* gas-phase dissociative ionization e⁻ + MoO2Cl(OiPr) → MoOCl(OiPr)⁺ + O + 2 e⁻: B2GP-PLYP-D3(BJ)//ωB97X-D3(BJ) (remark: not checked against measurements) thermochemical threshold energy at 0 K 14.38 eV
* the gas-phase dissociative ionization e⁻ + Se(NMe2) → Se⁺ + NMe2 + 2 e⁻: B2GP-PLYP-D3(BJ)//ωB97X-D3(BJ) (remark: not checked against measurements) thermochemical threshold energy at 0 K 12.12 eV
* gaseous AsH2I, name: iodoarsine: PBE0-D3(BJ)//ωB97X-D3(BJ) (remark: not checked against measurements; probably a little low, as the bonds to iodine come out too short) vertical electron affinity 0.33 eV, anion vertical detachment energy 2.24 eV
* amorphous InGaZnO4, 24 Zn atoms, defect-free, quenched sample 8: r2SCAN with semicore states (remark: such values missed their lab check; a learned potential made the glass) mean size of the quadrupole coupling C_Q of ⁶⁷Zn (over all) 25.0 MHz, mean size of the quadrupole coupling C_Q of ⁶⁷Zn (over the 19 bonded to 4 O) 23.8 MHz, mean size of the quadrupole coupling C_Q of ⁶⁷Zn (over the 4 bonded to 5 O) 22.6 MHz
* Ru(0001) (clean surface), reaction [C3H7O]* + Hf(NMe2)4 → NMe2* + [C3H7O]Hf(NMe2)3 (Hf(NMe2)4 = tetrakis(dimethylamido)hafnium) at a full inhibitor layer of isopropanol (bound by iPrOH → C3H7O* + ½ H2; 3.8 per nm²), 1.57 nm² cell, gas at 10 Pa: transition-state theory on optB88-vdW//r2SCAN+rVV10 (remark: not checked against measurements; from a constrained structure, not a true saddle; the top may be a constrained point on the way into the layer; with estimated vibrations) log10 of the rate constant of the reaction from the adsorbed state in s⁻¹ (250 °C) -3.2
* (2×2) phase of fcc-site O on Ir(111) at 1/4 ML coverage, surface Ir atom (bonded to 9 Ir, and to Al of the adsorbate; 1.3 Å below the adsorbate-free surface's top heavy atom) beside reacted AlMe2Cl (split into CH3AlCl (on Ir and O) and CH3 (on O)), coverage 0.98 per nm²: r2SCAN on r2SCAN+rVV10 geometries (remark: other products may be lower) Bader charge of Ir (ground state) -0.54 e, Bader charge of Ir (with the core hole, counting its charge) -0.65 e
* H_O in the TaN(001)–m-HfO2(001)–TaN(001) capacitor stack, 2.3 Å from the electrode's outer plane at interface 1, at a site bonded to 2 Hf + 1 Ta, 7.5×10¹³ per cm²: LAK (remark: one site in one model; the defect moves or rebonds away from this site; includes a wider rearrangement of the stack; not checked against measurements) formation energy at the electrode's Fermi level (against H2 molecules and O2 molecules) 5.12 eV
* gaseous CF4, name: carbon tetrafluoride: ωB97M-V//ωB97X-D3(BJ) (remark: unsure, as CCSD(T) disagrees; may be wrong, to judge by measurements) vertical ionization energy 15.80 eV
* Ge(110), with one H on each top Ge atom, band of the Ge-H stretch of GeH bonded to three Ge (12 modes per cell), 1.4 nm² cell: GGA-PBEsol harmonic wavenumber (intensity-weighted mean) 1995 cm-1
* hexagonal boron nitride, erbium incorporated on the boron sublattice: DD-RSH-CAM (remark: a charge may not be stable) highest stable charge 2 e
* hexagonal lanthanum(III) oxide, Ru_i defect: r²SCAN distance from the Ru atom to its nearest neighbour, O (charge +6) 1.91 Å, distance from the Ru atom to its nearest neighbour, O (charge +5) 1.98 Å, distance from the Ru atom to its nearest neighbour, O (charge +3) 2.13 Å, distance from the Ru atom to its nearest neighbour, O (charge +2) 2.18 Å, distance from the Ru atom to its nearest neighbour, O (charge +1) 2.20 Å, distance from the Ru atom to its nearest neighbour, O (charge 0) 2.11 Å
* 4H-SiC (P63mc), interstitial Mo, 4H polytype, neutral, 1e20 defects/cm³, averaged over directions: r2SCAN + T-matrix and Boltzmann transport (remark: this method missed its lab check) lattice thermal conductivity at 200 K 231 W/(m K), lattice thermal conductivity at 400 K 109 W/(m K), lattice thermal conductivity at 600 K 77.2 W/(m K)
* beta-trisilicon tetranitride, Al_Si defect, in its lowest form at each charge: HSE (remark: not checked against measurements) lowest principal value of the elastic dipole (positive if it expands the crystal) (charge -1, Fermi level at the valence band top) 5.5 eV, middle principal value of the elastic dipole (positive if it expands the crystal) (charge -1, Fermi level at the valence band top) 8.0 eV, highest principal value of the elastic dipole (positive if it expands the crystal) (charge -1, Fermi level at the valence band top) 9.3 eV
* bixbyite In2O3 (Ia-3), Nb on In's site, charge +2, on the In site with 6 O at 2.13 to 2.23 Å, atom: O with 1 Nb at 1.96 Å and 3 In at 2.27 to 2.37 Å, 2.0 Å from the defect: r2SCAN ΔSCF (remark: such values missed their lab check) core-level O 1s binding-energy shift (relative to the perfect crystal) 1.21 eV, initial-state part of the O 1s shift (relative to the perfect crystal) 1.30 eV, final-state (screening) part of the O 1s shift (relative to the perfect crystal) -0.09 eV
* V2GaC (P63/mmc), r2SCAN structure: r²SCAN mean Fermi velocity 3.83 ×10⁵ m/s
* a-GeS2, reaction Ge-S + HF → Ge-F + H-S of one molecule with one Ge-S bond, at one 2.26 Å bond picked as typical, with the attacked Ge bonded to 4 S, and the leaving S to 2 Ge at an angle of 82° to the bond: rev-vdW-DF2 on r2SCAN+rVV10 geometries (remark: the same calculation in r2SCAN+rVV10 missed its lab check on reaction energies; a learned potential made the glass) reaction energy (from the free gas and the empty glass, negative if favourable) -0.06 eV